With SevenNet-0 (machine-learned potential), we obtain for Cd2Mg2O5Zn (space group Cm) a shear modulus (Hill average) of 32.54 GPa, a Young's modulus (Hill average) of 88.67 GPa, a highest zone-centre vibration of the computed cell of 532.0 cm⁻¹, an energy of mixing from Mg2Zn3O5 and Mg2Cd3O5 in the Imm2 structure of 2.647 meV/atom, a Poisson's ratio (Hill average) of 0.362 and a longitudinal speed of sound in a polycrystal of 5.524 km/s.

With MACE-MPA-0 (machine-learned potential), we obtain for HgMg2S3 (space group Fdd2) a shear modulus (Hill average) of 17.99 GPa, a Young's modulus (Hill average) of 48.54 GPa and a Poisson's ratio (Hill average) of 0.349.